formula & symmetry & system & functional & remark & result \\
\hline
Ta & Im-3m & B migration by the interstitial mechanism & RPBE + harmonic transition-state theory on rescaled r²SCAN geometries and vibrations & the same calculation in r2SCAN missed its lab check on diffusivities & log10 of the diffusion coefficient in m²/s at 100 °C -19.9; log10 of the diffusion coefficient in m²/s at 400 °C -14.0; log10 of the diffusion coefficient in m²/s at 800 °C -11.2; activation energy for diffusion from the Arrhenius slope at 400 °C 0.99 eV; log₁₀ of the diffusivity prefactor in m²/s at 400 °C -6.5 \\
additional Ar atom in a-Ti$_{37}$Al$_{27}$C$_{36}$ & - & without quantum tunnelling, averaged across cells & RPBE + harmonic transition-state theory on rescaled r²SCAN geometries and vibrations & not checked against measurements; a site's energy may be too low, if the glass itself settled; a saddle's energy may be too low, if the glass itself settled; a most stable site has a host atom moved to another place, and a lower one may have been missed; an unconverged hop may be higher; mostly host atoms move at a saddle, so the prefactor is poor; leaves out a cell with no converged saddle; for H in metallic glasses such barriers are mostly above the measured ones; a learned potential made the glass; may be off by several orders of magnitude & log10 of the diffusion coefficient in m²/s at 25 °C -53.5; log10 of the diffusion coefficient in m²/s at 100 °C -44.2; log10 of the diffusion coefficient in m²/s at 400 °C -27.7 \\
SiTi & Pnma & interstitial Ar (Ar$_\text{i}$) diffusion, ∥ [010], fastest axis & PBEsol + harmonic transition-state theory on rescaled r²SCAN geometries and vibrations & not checked against measurements; the small cell strains the interstitial, raising its energy; the small cell strains the saddle, raising its energy; the barrier for three-dimensional diffusion is at rougher settings; one hop wasn't confirmed by a DFT saddle, so a barrier may be higher; most of the impurity would be trapped at vacancies, so a measured diffusivity would be lower & log10 of the diffusion coefficient in m²/s at 100 °C -23.8; log10 of the diffusion coefficient in m²/s at 400 °C -16.0; log10 of the diffusion coefficient in m²/s at 800 °C -12.4; activation energy for diffusion from the Arrhenius slope at 400 °C 1.30 eV; log₁₀ of the diffusivity prefactor in m²/s at 400 °C -6.3 \\
NNb & P-6m2 & interstitial Cl (Cl$_\text{i}$) diffusion, parallel to [001], the direction of highest diffusivity, at equilibrium Cl replaces one N and pushes it off its site & r²SCAN + harmonic transition-state theory & not checked against measurements; the small cell strains the interstitial, raising its energy; the small cell strains the saddle, raising its energy; a lower path may have been missed; most of the impurity would be trapped at vacancies, so a measured diffusivity would be lower; reaching this path from the most stable site may cost more & log10 of the diffusion coefficient in m²/s at 100 °C -55.9; log10 of the diffusion coefficient in m²/s at 400 °C -34.0; log10 of the diffusion coefficient in m²/s at 800 °C -23.8; activation energy for diffusion from the Arrhenius slope at 400 °C 3.64 eV; log₁₀ of the diffusivity prefactor in m²/s at 400 °C -6.7 \\